Computed values

DFT (r2SCAN) predicts that strontium magnesium platinum oxide (Sr$_{3}$MgPtO$_{6}$) in R$\bar{3}$c has an average QTAIM atomic volume of Sr of 16.0 Å³, an average QTAIM atomic volume of Mg of 5.1 Å³, an average QTAIM atomic volume of Pt of 12.0 Å³ and an average QTAIM atomic volume of O of 14.0 Å³.

DFT (r2SCAN) predicts that the Pt-In compound Pt$_{7}$In$_{3}$ in C2/m has an average QTAIM atomic volume of Pt of 17.9 Å³ and an average QTAIM atomic volume of In of 13.3 Å³.

DFT (r2SCAN) gives Y3Mg3ZnAl2 in P-62m an average QTAIM atomic volume of Y of 18.9 Å³, an average QTAIM atomic volume of Mg of 8.8 Å³, an average QTAIM atomic volume of Zn of 43.2 Å³ and an average QTAIM atomic volume of Al of 41.6 Å³.

r2SCAN+rVV10 predicts that FeNb2S4 in P-3m1 has an average QTAIM atomic volume of Fe of 10.3 Å³, an average QTAIM atomic volume of Nb of 13.2 Å³ and an average QTAIM atomic volume of S of 20.3 Å³.

DFT (r2SCAN) gives the Mn-Pd-In compound MnPd$_{9}$In$_{2}$ in P4/mmm an average QTAIM atomic volume of Mn of 10.9 Å³, an average QTAIM atomic volume of Pd of 16.3 Å³ and an average QTAIM atomic volume of In of 14.5 Å³.

DFT (r2SCAN) predicts that cesium rubidium titanium fluoride (CsRb$_{2}$TiF$_{7}$) in P4/mbm has an average QTAIM atomic volume of Cs of 34.8 Å³, an average QTAIM atomic volume of Rb of 25.1 Å³, an average QTAIM atomic volume of Ti of 6.4 Å³ and an average QTAIM atomic volume of F of 15.7 Å³.

DFT (r2SCAN) predicts that the Ba-Zn-In-Ga compound Ba$_{2}$Zn$_{4}$In$_{3}$Ga in P$\bar{4}$m2 has an average QTAIM atomic volume of Ba of 27.6 Å³, an average QTAIM atomic volume of Zn of 21.2 Å³, an average QTAIM atomic volume of In of 27.6 Å³ and an average QTAIM atomic volume of Ga of 24.2 Å³.

DFT (r2SCAN) gives the La-Ag-In-Sn compound La$_{2}$Ag$_{4}$InSn$_{3}$ in P$\bar{4}$m2 an average QTAIM atomic volume of La of 25.1 Å³, an average QTAIM atomic volume of Ag of 22.9 Å³, an average QTAIM atomic volume of In of 23.8 Å³ and an average QTAIM atomic volume of Sn of 26.4 Å³.

DFT (r2SCAN) predicts that FrY(SeO$_{4}$)$_{2}$ in P$\bar{3}$ has an average QTAIM atomic volume of Fr of 42.2 Å³, an average QTAIM atomic volume of Y of 12.7 Å³, an average QTAIM atomic volume of Se of 8.5 Å³ and an average QTAIM atomic volume of O of 18.7 Å³.

DFT (r2SCAN) predicts that yttrium zirconium germanide (Y$_{2}$ZrGe$_{2}$) in P4/mbm has an average QTAIM atomic volume of Y of 16.9 Å³, an average QTAIM atomic volume of Zr of 24.2 Å³ and an average QTAIM atomic volume of Ge of 28.5 Å³.

DFT (r2SCAN) gives Mn4Fe3Ga2 in P-1 an average QTAIM atomic volume of Mn of 12.5 Å³, an average QTAIM atomic volume of Fe of 13.2 Å³ and an average QTAIM atomic volume of Ga of 15.2 Å³.

DFT (r2SCAN) predicts that lanthanum nickel palladium arsenide (La$_{2}$NiPd$_{4}$As$_{3}$) in P$\bar{4}$m2 has an average QTAIM atomic volume of La of 21.4 Å³, an average QTAIM atomic volume of Ni of 14.2 Å³, an average QTAIM atomic volume of Pd of 18.8 Å³ and an average QTAIM atomic volume of As of 19.4 Å³.

DFT (r2SCAN) gives gold gallium germanide (Au$_{8}$GaGe$_{2}$) in P2/m an average QTAIM atomic volume of Au of 19.9 Å³, an average QTAIM atomic volume of Ga of 12.0 Å³ and an average QTAIM atomic volume of Ge of 15.8 Å³.

DFT (r2SCAN) predicts that the Sc-Ir-Au compound Sc$_{3}$IrAu$_{2}$ in P4/mmm has an average QTAIM atomic volume of Sc of 10.4 Å³, an average QTAIM atomic volume of Ir of 25.8 Å³ and an average QTAIM atomic volume of Au of 26.6 Å³.

DFT (r2SCAN) predicts that yttrium palladium antimonide (YPd$_{3}$Sb$_{2}$) in C2/m has an average QTAIM atomic volume of Y of 16.8 Å³, an average QTAIM atomic volume of Pd of 19.6 Å³ and an average QTAIM atomic volume of Sb of 23.1 Å³.

DFT (r2SCAN) gives rubidium actinium bismuth oxide (Rb$_{3}$AcBi$_{2}$O$_{6}$) in P$\bar{3}$m1 an average QTAIM atomic volume of Rb of 26.8 Å³, an average QTAIM atomic volume of Bi of 31.0 Å³, an average QTAIM atomic volume of Ac of 21.6 Å³ and an average QTAIM atomic volume of O of 18.4 Å³.

DFT (r2SCAN) gives strontium bismuth ruthenium oxide (SrBiRuO$_{6}$) in P$\bar{3}$1c an average QTAIM atomic volume of Sr of 17.9 Å³, an average QTAIM atomic volume of Bi of 13.4 Å³, an average QTAIM atomic volume of Ru of 9.8 Å³ and an average QTAIM atomic volume of O of 15.5 Å³.

DFT (r2SCAN) gives lanthanum manganese scandium selenide (La$_{2}$MnScSe$_{5}$) in Cmc2$_{1}$ an average QTAIM atomic volume of La of 22.2 Å³, an average QTAIM atomic volume of Mn of 13.6 Å³, an average QTAIM atomic volume of Sc of 11.3 Å³ and an average QTAIM atomic volume of Se of 30.7 Å³.

DFT (r2SCAN) predicts that Na3Sc2(PO4)3 in Cc has an average QTAIM atomic volume of Na of 8.9 Å³, an average QTAIM atomic volume of Sc of 8.3 Å³, an average QTAIM atomic volume of P of 2.8 Å³ and an average QTAIM atomic volume of O of 16.7 Å³.

DFT (r2SCAN) predicts that manganese zirconium sulfide (MnZr$_{2}$S$_{4}$) in C2/m has an average QTAIM atomic volume of Mn of 11.2 Å³, an average QTAIM atomic volume of Zr of 13.1 Å³ and an average QTAIM atomic volume of S of 25.1 Å³.

DFT (r2SCAN) predicts that Sc3Zr2Al in Cmmm has an average QTAIM atomic volume of Sc of 15.1 Å³, an average QTAIM atomic volume of Zr of 28.3 Å³ and an average QTAIM atomic volume of Al of 32.3 Å³.

DFT (r2SCAN) predicts that BaPdZn11 in C2/m has an average QTAIM atomic volume of Ba of 24.6 Å³, an average QTAIM atomic volume of Pd of 19.2 Å³ and an average QTAIM atomic volume of Zn of 15.8 Å³.

DFT (r2SCAN) gives Y2Pt4SnGe3 in P-4m2 an average QTAIM atomic volume of Y of 15.7 Å³, an average QTAIM atomic volume of Pt of 23.3 Å³, an average QTAIM atomic volume of Sn of 18.5 Å³ and an average QTAIM atomic volume of Ge of 15.9 Å³.

r2SCAN+rVV10 gives Na$_{2}$TlSbBr$_{6}$ in R3 an average QTAIM atomic volume of Na of 9.6 Å³, an average QTAIM atomic volume of Tl of 32.8 Å³, an average QTAIM atomic volume of Sb of 21.0 Å³ and an average QTAIM atomic volume of Br of 41.1 Å³.